Task: estimate the r²SCAN result for a substitutional Pd impurity at the Rh site (Pd(Rh)) in tetragonal V4Rh4Co in I4/mmm (site fraction 1/12).
Answer: substitution energy 0.62 eV

Q: What does GGA-PBEsol give for a substitutional Ge impurity at the In site (GeIn) in rhombohedral ScInMn2O6 in R3 (site fraction 1/4)?
A: The substitution energy is 0.71 eV.

Task: estimate the HSE result for Cu substituting for Pt in Pt4Ag5 in I4/mmm (1 in 12) (remark: doubtful).
Answer: substitution energy -0.25 eV

Task: estimate the r²SCAN result for a substitutional Cu impurity at the Pd site (CuPd) (site 4 of 4) in monoclinic Y3Pd8Au in Cm (site fraction 1/24) (remark: doubtful: the cells may differ in a second way, such as a distortion that only some of them made, so their differences needn't come from the stated change).
Answer: substitution energy 0.25 eV

Task: estimate the OFR2 result for a substitutional Sc impurity at the Y site (ScY) in hexagonal Y2PTe in P63/mmc (site fraction 1/16) (remark: doubtful: it includes the strain energy of another functional's geometry).
Answer: substitution energy 0.54 eV

Task: estimate the GGA-PBEsol result for Zr substituting for W in NbWMn4 in F-43m (1 in 4).
Answer: substitution energy -0.12 eV

Q: What does GAM give for Pb on a lattice site (PbW) (12-fold site) in cubic W in Pm-3n (site fraction 1/32) (remark: doubtful: it includes the strain energy of another functional's geometry)?
A: The substitution energy is 3.72 eV.

Task: estimate the GGA-PBEsol result for Cu substituting for Ni (next to 1 Ge, 3 Ni, 6 Ru and 4 Si) in Ru2Ni5Ge2Si2 in P3m1 (1 in 15) (remark: doubtful).
Answer: substitution energy 0.70 eV

Q: What does r²SCAN give for a substitutional Ag impurity at the Ir site (AgIr) in rhombohedral LaIrNi2 in R3m (site fraction 1/8)?
A: The substitution energy is 1.30 eV.

Task: estimate the r²SCAN+rVV10 result for a substitutional Pt impurity at the Rh site (PtRh) in half-Heusler ScRhTe (site fraction 1/8).
Answer: substitution energy 0.89 eV

Task: estimate the HSE result for Zr on a lattice site (ZrNa) in body-centered cubic Na (site fraction 1/32) (remark: doubtful).
Answer: substitution energy 3.55 eV

Q: What does GGA-PBEsol give for S substituting for Te in Cu2ZnAlTe4 in I-42m (1 in 16)?
A: The substitution energy is -0.66 eV.

Q: What does HSE give for Ge substituting for Ga (site 1 of 3) in La2Rh3PdGa4 in C222 (1 in 12)?
A: The substitution energy is -0.05 eV.

Task: estimate the HSE result for a substitutional In impurity at the Sc site (InSc) in tetragonal Y4ScS4 in I4/m (site fraction 1/4) (remark: doubtful: it includes the strain energy of another functional's geometry).
Answer: substitution energy 2.05 eV

Q: What does r²SCAN+SOC give for a substitutional N impurity at the As site (NAs) (site 2 of 3) in rhombohedral ordered InAs0.875Sb0.125 in R3 (site fraction 1/14) (remark: doubtful: it includes the strain energy of another functional's geometry)?
A: The substitution energy is 1.61 eV.

Task: estimate the GGA-PBEsol result for a substitutional Mg impurity at the Na site (MgNa) (site 1 of 2) in monoclinic Na2InRhO4 in P2/m (site fraction 1/8).
Answer: substitution energy -0.09 eV

Q: What does PBEsol+D3 give for a substitutional Sn impurity at the S site (SnS) in orthorhombic AgCNS in Pnnm (site fraction 1/8) (remark: doubtful: it includes the strain energy of another functional's geometry)?
A: The substitution energy is 2.25 eV.

Task: estimate the rVV10 result for a substitutional Sn impurity at the Al site (SnAl) (site 9 of 9) in triclinic ordered In0.1Al0.9Sb in P1 (site fraction 1/18) (remark: doubtful: it includes the strain energy of another functional's geometry).
Answer: substitution energy 1.06 eV

Q: What does MS-B86bl give for a substitutional Pd impurity at the Mn site (PdMn) in Mn2AlB2 MAB phase in Cmmm (site fraction 1/10) (remark: doubtful: it includes the strain energy of another functional's geometry)?
A: The substitution energy is 1.31 eV.

Task: estimate the SevenNet-0 (machine-learned potential) result for a substitutional O impurity at the N site (ON) (next to 6 Hf) in trigonal ordered Hf1.5Zr0.5N in P-3m1 (site fraction 1/12).
Answer: substitution energy -0.77 eV

Task: estimate the HSE result for a substitutional Pb impurity at the Ge site (PbGe) in monoclinic BaSrGeSe4 in P21/m (site fraction 1/4) (remark: doubtful: it includes the strain energy of another functional's geometry).
Answer: substitution energy 1.26 eV

Task: estimate the GGA-PBEsol result for a substitutional Ba impurity at the K site (BaK) in monoclinic Rb4K2Fe2O5 in Cm (site fraction 1/4).
Answer: substitution energy -0.39 eV

Task: estimate the MS0 result for a substitutional vanadium impurity at the W site in tetragonal Rh2WO6 in P42/mnm (site fraction 1/4) (remark: doubtful: it includes the strain energy of another functional's geometry).
Answer: substitution energy -0.37 eV

Q: What does GGA-PBEsol give for a substitutional Fe impurity at the Mn site (FeMn) in orthorhombic LiMnPO4 in Cmcm (site fraction 1/4) (remark: not the ground state)?
A: The substitution energy is 1.02 eV.